Computed values

According to DD-PBE0, F_O in amorphous In-Ga-Zn-O (In:Ga:Zn = 2:1:3) (replacing O that was bonded to In at 2.10, 2.10 and 2.26 Å and Zn at 2.17 Å, Fermi energy at the conduction band edge, with respect to ½F2 and ½O2) (remark: a learned potential made the glass; not checked against measurements; one site in one model) has an E_form, charge state +1 of -1.06 eV and an E_form, charge state -1 of 0.92 eV.
At the r2SCAN+rVV10//rev-vdW-DF2 level, OSiO adsorption on Ru/Si-terminated CsCl-type RuSi(110) (remark: the same calculation in rev-vdW-DF2 missed its lab check; the surface itself rearranges; a pose that displaces a surface atom is lower) shows a formation energy w.r.t. H2O(g) + SiH4(g) + H2(g) of -1.62 eV.
At the r2SCAN level, interstitial H near the interface of pseudomorphic Si0.5Ge0.5 on Si(001) (4.1 Å into the Si from interface 1, bonded to 2 Si at charge +1, bonded to 1 Si at charge -1, Fermi level at the VBM of Si0.5Ge0.5, against H2 molecules) (remark: one site in one model; not checked against measurements) shows an E_form(q = +1) of 1.54 eV, an E_form(q = 0) of 1.67 eV and an E_form(q = -1) of 1.69 eV.
At the r2SCAN+rVV10//rev-vdW-DF2 level, atomic O adsorbed on Rh(111) precovered with 1.3 acac per nm² (1.57 nm² cell, acac: acetylacetonate) (remark: the same calculation in rev-vdW-DF2 missed its lab check on clean surfaces; the slab's lower magnetic state isn't used) shows a ΔEf [H2O(g)/H2(g) reference] of 0.18 eV.
At the r2SCAN level, a single Cl-for-O substitution in a low-density model of amorphous InGaZnO4 at 5.24 g/cm³ (O site, pre-defect bonds 1.99/2.00 Å to Zn and 2.05/2.16 Å to In, EF = EC, vs. ½Cl2 and ½O2) (remark: a learned potential made the glass; not checked against measurements; one site in one model; includes a lasting rearrangement of the glass) shows an E_form, charge state +1 of 1.00 eV.
At the RPBE//rev-vdW-DF2 level, the Mo2N(001) slab (β phase, Mo/N termination) with CH3C(CH2)2NH2 adsorbed (remark: the same calculation in rev-vdW-DF2 missed its lab check) shows a formation energy w.r.t. CH4(g) + NH3(g) + H2(g) of 3.58 eV.
According to rev-vdW-DF2, NH/Ru(0001) (remark: this method missed its lab check) has a ΔEf [NH3(g)/H2(g) reference] of -0.81 eV.
At the rev-vdW-DF2 level, H* on Mo(110) with 8.0 pre-adsorbed H* per nm² (slab cell with a surface area of 1.12 nm²) (remark: this method missed its lab check on clean surfaces) shows a formation energy relative to H2(g) of -0.65 eV and an E_ads − E_ads(clean surface), positive if weaker of 0.06 eV.
At the RPBE//rev-vdW-DF2 level, CCCHCHCHCO/Cu(111) (remark: the same calculation in rev-vdW-DF2 missed its lab check) shows a formation energy w.r.t. CH4(g) + H2O(g) + H2(g) of 11.13 eV.
According to r2SCAN, one added water molecule (whole or as two hydroxyls) in amorphous Ga-Zn oxide (Ga:Zn = 2:1) (at a site beside a void where it rests at charge 0 as two hydroxyls, with O bonded to Zn at 1.98 Å, Zn at 2.31 Å, and O bonded to Ga at 1.91 Å, Zn at 1.98 Å, Fermi level at the conduction band minimum, against water vapour) (remark: a learned potential made the glass; not checked against measurements, and a related check on crystals missed; without dispersion; one site in one model; includes a lasting rearrangement of the glass) has an E_form, charge state 0 of -0.75 eV.
At the r2SCAN+rVV10//rev-vdW-DF2 level, atomic Si adsorbed on Ir(111) precovered with 7.8 Si per nm² (1.03 nm² cell) (remark: the same calculation in rev-vdW-DF2 missed its lab check on clean surfaces) shows a ΔEf [SiH4(g)/H2(g) reference] of -0.76 eV and an E_ads − E_ads(clean surface), positive if weaker of 0.94 eV.
At the HSE06 (relaxed in HSE06) level, fluorine substituting for oxygen in amorphous gallium zinc oxide with Ga:Zn = 5:1 (O site, originally CN = 3 with r(O–Ga) = 1.83, 1.84, 1.92 Å, EC − EF = 0, w.r.t. ½F2 and ½O2) (remark: a learned potential made the glass; not checked against measurements; one site in one model; the ion has left its site, so it's more like an interstitial near a neutral vacancy) shows an E_form, charge state -1 of 0.55 eV.
At the r2SCAN+rVV10//rev-vdW-DF2 level, Si(CH3)3 adsorbed on Ni(111) (remark: the same calculation in rev-vdW-DF2 missed its lab check) shows a formation energy w.r.t. CH4(g) + SiH4(g) + H2(g) of -0.26 eV.
According to DD-PBE0, nitrogen substituting for oxygen in amorphous indium zinc oxide with In:Zn = 1:1 (n-type limit (EF at the CBM), ½N2 and ½O2 reservoirs, O site with pre-defect bonds Zn–O 1.92, 1.96, 2.04 Å and In–O 2.21 Å) (remark: a learned potential made the glass; not checked against measurements, and a related check on crystals missed; one site in one model) has an E_form, charge state -1 of 4.03 eV.
At the RPBE//rev-vdW-DF2 level, CHC(C)NH2/Co(0001) (remark: the same calculation in rev-vdW-DF2 missed its lab check) shows a formation energy w.r.t. CH4(g) + NH3(g) + H2(g) of 5.14 eV.
According to rev-vdW-DF2, Co/Si-terminated CoSi2(110) with adsorbed Co(CO)2(NO) (remark: this method missed its lab check) has a ΔE_form, energy zero set by solid Co and CH4, H2O, NH3 and H2 gases of 4.62 eV.
According to HISS, O interstitial in amorphous In-Ga-Zn-O (In:Ga:Zn = 2:1:1) (at a site where it rests at charge 0 as a peroxide ion, with O bonded to In at 2.19 Å, In at 2.19 Å, and O bonded to Zn at 1.94 Å, Zn at 2.04 Å, Fermi level at the conduction band minimum, against ½O2) (remark: a learned potential made the glass; not checked against measurements, and a related check on crystals missed; a single hole may be bound too weakly; one site in one model) has an E_form, charge state -1 of 0.17 eV.
At the HSE06 level, F interstitial in amorphous In-Ga-Zn-O (In:Ga:Zn = 10:1:1) (at a site where it rests at charge -1 as a fluoride ion, with F bonded to In at 2.24 Å, Zn at 2.42 Å, In at 2.50 Å, In at 2.64 Å, Fermi level at the conduction band minimum, against ½F2) (remark: a learned potential made the glass; not checked against measurements; one site in one model) shows an E_form, charge state -1 of -3.12 eV.
According to r2SCAN, interstitial H near the Si(001)/Si4O5N2 interface (2.5 Å into the Si from interface 2, bonded to 2 Si at charge +1, bonded to 1 Si at charge -1, Fermi level at the VBM of Si, against H2 molecules) (remark: one site in one model; not checked against measurements) has an E_form(q = 0) of 1.22 eV.
At the rev-vdW-DF2 level, Al/Rh-terminated RhAl(110) with adsorbed RhH(CO)2 (remark: this method missed its lab check) shows a ΔEf [Rh(s), CH4(g), H2O(g), H2(g) reference] of 2.18 eV.
At the r2SCAN level, interstitial Cl in amorphous In-Ga-O with an In/Ga atomic ratio of 1/1 (at a site where it rests at charge -1 as a chloride ion, with Cl bonded to In at 2.63 Å, In at 2.67 Å, Ga at 2.70 Å, Fermi level at the conduction band minimum, against ½Cl2) (remark: a learned potential made the glass; not checked against measurements; one site in one model) shows an E_form, charge state -1 of -0.90 eV.
According to r2SCAN+rVV10//rev-vdW-DF2, atomic H adsorbed on Al-terminated Al3Ta(110) (remark: the same calculation in rev-vdW-DF2 missed its lab check) has a formation energy relative to H2(g) of 0.05 eV.
According to optB88-vdW//rev-vdW-DF2, CH2CHCHC adsorbed on Al/Ni-terminated NiAl(110) (remark: the same calculation in rev-vdW-DF2 missed its lab check) has a ΔEf [CH4(g)/H2(g) reference] of 4.96 eV.
According to HSE06, the H interstitial near the interface between HfO2/SiO2 and Si0.75Ge0.25(001) strained to Si (1.0 Å into the Si0.75Ge0.25 from interface 1, the upper (001) face of Si0.75Ge0.25 against SiO2, bonded to 2 Si at charge +1, bonded to 1 Si at charge -1, Fermi level at the VBM of Si0.75Ge0.25, against H2 molecules) (remark: one site in one model; not checked against measurements) has an E_form(q = +1) of 0.76 eV.